Calculated properties

Q: What does DFT (PBEsol) give for PbLaAlS<sub>4</sub> (No. 11)?
A: The CBM effective mass is 0.78 mₑ.

Task: estimate the DFT (PBEsol) result for Ag<sub>2</sub>C<sub>2</sub>N<sub>2</sub>SeS (No. 6).
Answer: CBM effective mass 0.50 mₑ

Task: estimate the DFT-LDA result for 2H-YCuO<sub>2</sub> (No. 194) (+2.4% biaxial strain in the (10-10) plane).
Answer: CBM effective mass 0.65 mₑ

Q: What does HSE06 hybrid DFT give for FrCrS<sub>2</sub> (No. 166)?
A: The CBM effective mass is 0.44 mₑ.

Task: estimate the MS2 result for YGaO<sub>3</sub> (No. 99).
Answer: CBM effective mass 0.32 mₑ

Q: What does DFT (PBEsol) give for Rb3ClBr2 (P-3m1)?
A: The CBM effective mass is 0.38 mₑ.

Task: estimate the HSEsol result for Be<sub>3</sub>Cd<sub>3</sub>SeTe<sub>5</sub> (No. 156).
Answer: CBM effective mass 0.18 mₑ

Task: estimate the TM result for C<sub>30</sub>H<sub>20</sub>OS (No. 2).
Answer: CBM effective mass 2.40 mₑ

Task: estimate the MGGAC result for Sr<sub>2</sub>NaO<sub>2</sub>I (No. 166).
Answer: CBM effective mass 0.68 mₑ

Task: estimate the DFT (PBEsol) result for MgZn<sub>2</sub>HgSe<sub>4</sub> (No. 39).
Answer: CBM effective mass 0.08 mₑ

Q: What does rev-vdW-DF2 give for stannous bromide (No. 62) (+1.5% uniaxial strain along [001])?
A: The CBM effective mass is 0.55 mₑ.

Q: What does TASK give for IrAsTe (No. 29)?
A: The CBM effective mass is 0.91 mₑ.

Task: estimate the HSE06+D3(BJ) result for C6H6O7 (P212121) (at 1.5 GPa) (remark: doubtful).
Answer: CBM effective mass 4.43 mₑ

Task: estimate the r2SCAN meta-GGA result for Na<sub>2</sub>SnS<sub>2</sub>Te (No. 44).
Answer: CBM effective mass 0.30 mₑ

Q: What does rVV10 give for C<sub>6</sub>H<sub>6</sub>S<sub>6</sub> (No. 14) (at 4.5 GPa)?
A: The CBM effective mass is 1.32 mₑ.

Q: What does HSE06 hybrid DFT give for Cs<sub>3</sub>TaO<sub>4</sub> (No. 121)?
A: The CBM effective mass is 0.48 mₑ.

Task: estimate the r2SCAN meta-GGA result for C<sub>16</sub>H<sub>6</sub>Cl<sub>2</sub>N<sub>4</sub> (No. 14) (at 1 GPa) (remark: doubtful: the cell may not be fully relaxed).
Answer: CBM effective mass 2.05 mₑ

Q: What does WC give for Li2Ta2SeTe3 (P3m1) (at 1 GPa)?
A: The CBM effective mass is 0.42 mₑ.

Q: What does HSE03 give for ZnTlGaSe<sub>2</sub>Te<sub>2</sub> (No. 5)?
A: The CBM effective mass is 0.19 mₑ.

Task: estimate the r2SCAN meta-GGA result for CaIn<sub>2</sub>SiO<sub>6</sub> (No. 9).
Answer: CBM effective mass 0.37 mₑ

Q: What does BLYP give for Rb<sub>2</sub>Au<sub>2</sub>SeS<sub>5</sub> (No. 5)?
A: The CBM effective mass is 0.65 mₑ.

Q: What does DFT (PBEsol) give for Mg2HgZnS4 (Cm) (on the lattice of Cd2HgZnS4)?
A: The CBM effective mass is 0.15 mₑ.

Q: What does MS1 give for BaAl<sub>2</sub>ZrO<sub>6</sub> (No. 155)?
A: The CBM effective mass is 1.25 mₑ.

Task: estimate the WC result for Ba<sub>2</sub>ScNbO<sub>6</sub> (No. 38) (-4.5% biaxial strain in the (010) plane, other dimensions held).
Answer: CBM effective mass 0.64 mₑ